DFT results

| Crystal | Functional | Interface separation energy [J/m^2] | Shortest distance across the interface [angstrom] | Interface dipole barrier [eV] |
|---|---|---|---|---|
| P63/mmc MoTe2(0001) on P312 SrGeTeO6(11-20), fit 2 | r2SCAN+rVV10 | 0.324 | 3.08 | -0.234 |
| calcium titanate (010) deposited on cadmium diphosphide (100) | r2SCAN+rVV10 | 0.824 | 2.25 | -0.117 |